formula	symmetry	case	theory	remark	result
AlGa5As4Sb2	Pmm2	substitutional In impurity at the Ga site (In_Ga) (site 2 of 5), on 1 of 10 sublattice sites	HISS	-	calculated width of the largest electronic gap close to E_F 1.307 eV; calculated occupied-unoccupied gap 1.307 eV
Rh3MnSc2(010) surface	Cmmm	6.6-Å-thick slab	r²SCAN	-	near-Fermi-level density of states (DOS, window half-width ≈ 0.2 eV) 0.631 states/eV per atom; near-E_F spin polarization 7.92 %; highest spin moment of any atom 3.756 μ_B
Au6MgBa2Si	R-3m	-	HSE	-	near-Fermi-level density of states (DOS, window half-width ≈ 0.4 eV) 0.359 states/eV per atom
Cu2ZnGeTe4	I-4	Ta substituting for Cu (site 2 of 2), 1 in 8	r²SCAN	-	a 6.088 angstrom; cell parameter along the c axis 12.14 angstrom; mean dopant-site bond length (CN = 4) 2.638 angstrom; change in average atomic volume 3.428 %
ordered PbS0.2Se0.4Te0.4	Immm	-	HSE	-	a 4.427 angstrom; b 6.299 angstrom; cell parameter along the c axis 22.18 angstrom
Ti3Ru2Cu	P4/mmm	neutral Ti-on-Ru antisite, 24-atom cell, from the pure elements	vdW-DF3-opt2	doubtful: it includes the strain energy of another functional's geometry	ΔE_f 1.82 eV
MnSr2O3F(100) surface	P4/nmm	9.5-Å-thick slab	optB88-vdW	not the ground state	E_vac − E_F 2.46 eV
ordered W0.5Mo0.5Ru3(10-11) surface	P-3m1	8.3-Å-thick slab	HSE	doubtful: it includes the strain energy of another functional's geometry	surface energy σ 3.13 J/m²
ordered Ba2Zn0.5Hg0.5O3	Cc	-	GGA-PBEsol	-	formation energy referenced to the C2/c phases of Ba2ZnO3 and Ba2HgO3 9.049 meV/atom
Zn2ScLa	P4/mmm	-	PET-OMAD-S (machine-learned potential)	without LO-TO splitting	highest phonon wavenumber at q = 0 (without LO–TO splitting) 193 cm-1
CrV	Fd-3m	-	MS-B86bl	doubtful: it includes the strain energy of another functional's geometry	formation energy 0.02 eV atom⁻¹
Ni9Co3Fe4	R-3m	-	r2SCAN-L	doubtful: it includes the strain energy of another functional's geometry	formation energy -0.07 eV atom⁻¹
Ni3Co3Si4	Pmm2	neutral vacancy on the Si sublattice (V_Si) (site 2 of 4), 30 atoms/cell	GGA-PBEsol	-	near-Fermi-level density of states (DOS, window half-width ≈ 0.4 eV) 0.822 states/eV per atom; near-E_F spin polarization -24.14 %; net magnetic moment of the simulation cell (spin only) 5.561 μ_B; highest spin moment of any atom 0.761 μ_B
CdPo (cadmium polonide)	F-43m	(110) face, 9.5-Å-thick slab	HSE	-	electron affinity χ 3.95 eV
Nb2WTiC4	R3m	(11-20) surface, 6.2 Å film	r²SCAN	-	E_vac − E_F 3.98 eV
ordered WS1.5Te0.5	P2/m	-	TASK	-	harmonic mean of the directional hole effective masses 0.836 m_e
AuV2S4	Imm2	-	GGA-PBEsol	doubtful: two programs disagree under PBEsol	extinction coefficient at 589 nm 1.743
Ba2PtInO6	Fm-3m	neutral B interstitial, 30-atom cell, from the pure elements	GGA-PBEsol	-	ΔE_f -0.91 eV
Bi4Sb2S2Te7	P1	-	PET-OMat-S+D3(BJ) (machine-learned potential)	-	formation energy -0.23 eV atom⁻¹
Sc4MgCaO8	R3m	substitutional Ti impurity at the Sc site (Ti_Sc) (4-fold site), on 1 of 16 sublattice sites	r²SCAN	doubtful: the run may have ended in a false, metastable or unconverged electronic or spin state	substitution energy E_sub 2.32 eV
SrPd2GaSn	P4/nmm	(100) surface, 4.6 Å film	r²SCAN	-	calculated band gap 0.00 eV
GaMn4Hf5	P4/mmm	-	r²SCAN	-	volume per atom 17.7 Å³/atom
InNiLu	P-62m	-	GGA-PBEsol	-	volume per atom 18.6 Å³/atom
ordered In0.5Ga0.5P0.5Sb0.5(100) surface	Pmm2	6.3-Å-thick slab	GGA-PBEsol	-	calculated band gap 0.00 eV
Mo3Ni2O8	P63mc	neutral vacancy on the Mo sublattice (V_Mo), 26-atom cell, μ_i = μ_i(pure element)	GGA-PBEsol	-	ΔE_f 3.85 eV
La4Pt2Pd6Al7Ni	C2	close pair	r2SCAN+SOC	-	near-Fermi-level density of states (DOS, window half-width ≈ 0.4 eV) 0.659 states/eV per atom
hexagonal gadolinium sesquioxide	P-3m1	substitutional Ce impurity at the Gd site (Ce_Gd), on 1 of 12 sublattice sites	PET-OMat-S (machine-learned potential)	-	substitution energy E_sub 0.24 eV
ordered Ga0.75Al0.25P0.5Sb0.5(11-20) surface	R3m	6.1-Å-thick slab	HSE	doubtful: it includes the strain energy of another functional's geometry	surface energy σ 0.61 J/m²
Ta3WMo	C2/m	(010) surface, 6.8 Å film	vdW-DF2	-	near-Fermi-level density of states (DOS, window half-width ≈ 0.2 eV) 1.011 states/eV per atom
AgTi4C3	P63/mmc	substitutional Cu impurity at the Ag site (Cu_Ag), 16.7% Cu-doped	HSEsol	-	near-Fermi-level density of states (DOS, window half-width ≈ 0.4 eV) 0.318 states/eV per atom
delta′-dititanium nitride	-	substitutional Si impurity at the Ti site (Si_Ti), 12.5% Si-doped	HSE	-	near-Fermi-level density of states (DOS, window half-width ≈ 0.4 eV) 0.323 states/eV per atom
ScAlO3 (scandium orthoaluminate)	P21/m	(010) face, 11.3-Å-thick slab	HSE	-	valence band maximum below the vacuum level 6.36 eV